Calculated properties

Calculations on ZrCo₂Ni₄ [I4/mmm] with HSE06 (remark: doubtful: it includes the strain energy of another functional's geometry) yield an E_f of -0.2 eV/atom.
With r2SCAN, we obtain for Be6Hg2Mg3ZnTe12 [Cm] an E_f of -0.5 eV/atom.